Calculated properties

SiPN$_{3}$ [P2$_{1}$], T = 300 K | r²SCAN | frequency at which the normalised accumulated lattice thermal conductivity reaches 50%: 119 cm^-1 | frequency at which the normalised accumulated lattice thermal conductivity reaches 90%: 277 cm^-1
chalcopyrite SnBeAs$_{2}$ [I-42d], T = 300 K | r²SCAN | frequency at which the normalised accumulated lattice thermal conductivity reaches 50%: 49 cm^-1 | frequency at which the normalised accumulated lattice thermal conductivity reaches 90%: 123 cm^-1
SrAl2As2 [R-3m], at 600 K | r2SCAN+rVV10 | frequency at which the normalised accumulated lattice thermal conductivity reaches 50%: 78 cm^-1 | frequency at which the normalised accumulated lattice thermal conductivity reaches 90%: 139 cm^-1
V4S9Br4 [P4/nmm], at 300 K | r2SCAN+rVV10 | frequency at which the normalised accumulated lattice thermal conductivity reaches 50%: 32 cm^-1 | frequency at which the normalised accumulated lattice thermal conductivity reaches 90%: 97 cm^-1